Q: What does DFT-r2SCAN give for NbTa₃C₄ [Pm3̄m] (remark: doubtful)?
A: The DOS near E_F (about ±0.2 eV) is 0.325 states/eV per atom.

Q: What does LDA (VWN) give for Cu₂SrSb₂ [P4/nmm] (+1% equibiaxial strain in (001))?
A: The DOS near E_F (about ±0.2 eV) is 0.320 states/eV per atom.

Task: estimate the DFT-PBEsol result for WNb [Cmmm] (-0.75% uniaxial strain parallel to [010]).
Answer: DOS near E_F (about ±0.2 eV) 0.606 states/eV per atom, average Fermi velocity 7.683 10⁵ m/s, E(ε) − E(0) 0.691 meV/atom and applied uniaxial stress (σ > 0 for tension) -1.601 GPa

Task: estimate the DFT-PBEsol result for HfMoN2 [P-3m1] (-1% biaxial strain in the (0001) plane) (remark: doubtful).
Answer: DOS near E_F (about ±0.2 eV) 0.236 states/eV per atom

Q: What does revPBE give for WMoSi4 [C2/m]?
A: The DOS near E_F (about ±0.2 eV) is 0.085 states/eV per atom.

Task: estimate the WC result for Ti3C2F [P-4m2].
Answer: DOS near E_F (about ±0.2 eV) 0.847 states/eV per atom

Q: What does DFT-PBEsol give for V₂Se₅ [I4/mmm] (under an applied pressure of 6 GPa) (remark: doubtful: the k-mesh, or the interpolation on it, may be too coarse)?
A: The DOS near E_F (about ±0.2 eV) is 0.682 states/eV per atom.

Task: estimate the PBE+SOC result for SnZrTe [P4/nmm] (remark: doubtful).
Answer: DOS near E_F (about ±0.2 eV) 0.222 states/eV per atom

Q: What does DFT-PBE give for MoTiB₃ [Cmcm]?
A: The DOS near E_F (about ±0.2 eV) is 0.401 states/eV per atom.

Task: estimate the DFT-r2SCAN result for NiPtCoFe [Pmmm].
Answer: DOS near E_F (about ±0.2 eV) 0.594 states/eV per atom, spin polarization near the Fermi level -46.40 % and maximum spin magnetic moment on a single atom 3.359 μB

Q: What does DFT-r2SCAN give for PtRu [P4/mmm] (+1.6% equibiaxial strain in (001))?
A: The DOS near E_F (about ±0.2 eV) is 1.363 states/eV per atom, the average Fermi velocity is 4.756 10⁵ m/s and the mean in-plane stress (negative in compression) is 6.437 GPa.

Q: What does DFT-r2SCAN give for Zr₆CN₃ [R3] (+1.5% uniaxial strain parallel to [0001])?
A: The DOS near E_F (about ±0.2 eV) is 0.601 states/eV per atom, the E(ε) − E(0) is 3.083 meV/atom and the applied uniaxial stress (σ > 0 for tension) is 4.596 GPa.

Q: What does DFT-PBEsol give for Pt₂Ir₂GeSi₃ [Pm] (+1% uniaxial strain parallel to [100])?
A: The DOS near E_F (about ±0.2 eV) is 0.146 states/eV per atom, the E(ε) − E(0) is 1.407 meV/atom and the applied uniaxial stress (σ > 0 for tension) is 3.191 GPa.

Task: estimate the DFT-PBE result for AlOs₂Ta [Fm3̄m] (at the lattice parameters of VOs₂Al).
Answer: DOS near E_F (about ±0.2 eV) 0.061 states/eV per atom

Task: estimate the PBE+D3(BJ) result for Ga₂Se₂Te [R3m].
Answer: DOS near E_F (about ±0.2 eV) 0.297 states/eV per atom

Q: What does DFT-r2SCAN give for MoSi₂ (molybdenum disilicide) [Fm3̄m]?
A: The DOS near E_F (about ±0.2 eV) is 0.736 states/eV per atom and the average Fermi velocity is 4.588 10⁵ m/s.

Q: What does DFT-PBE give for Pt₂SrAs₂ [P4/nmm] (under uniaxial strain of +1.5% in the [100] direction, other dimensions fixed) (remark: doubtful: the k-mesh, or the interpolation on it, may be too coarse)?
A: The DOS near E_F (about ±0.2 eV) is 0.620 states/eV per atom.

Task: estimate the LDA (VWN) result for Zr₂MoN₃ [P3̄m1] (at the lattice parameters of HfZr₂N₃).
Answer: DOS near E_F (about ±0.2 eV) 0.516 states/eV per atom

Task: estimate the DFT-r2SCAN result for Se (selenium) [Pm3̄m] (under an applied pressure of 1 GPa).
Answer: DOS near E_F (about ±0.2 eV) 0.468 states/eV per atom, average Fermi velocity 16.50 10⁵ m/s and enthalpy difference with respect to the C2/m structure 20.02 meV/atom

Q: What does DFT-r2SCAN give for Cr₂SeTe [P4mm]?
A: The DOS near E_F (about ±0.2 eV) is 0.465 states/eV per atom, the average Fermi velocity is 3.093 10⁵ m/s, the spin polarization near the Fermi level is 62.04 % and the maximum spin magnetic moment on a single atom is 0.392 μB.

Task: estimate the DFT-PBEsol result for TiMoN [Imma].
Answer: DOS near E_F (about ±0.2 eV) 0.608 states/eV per atom

Q: What does WC give for Ag₃Ni [P4/mmm] (-0.5% uniaxial strain parallel to [110]) (remark: doubtful)?
A: The DOS near E_F (about ±0.2 eV) is 0.556 states/eV per atom.

Task: estimate the RPBE result for AlGaNi₂ [P4/mmm].
Answer: DOS near E_F (about ±0.2 eV) 0.443 states/eV per atom and average Fermi velocity 6.729 10⁵ m/s

Task: estimate the DFT-PBE result for Pb₂CdBa [Amm2].
Answer: DOS near E_F (about ±0.2 eV) 0.416 states/eV per atom and average Fermi velocity 5.768 10⁵ m/s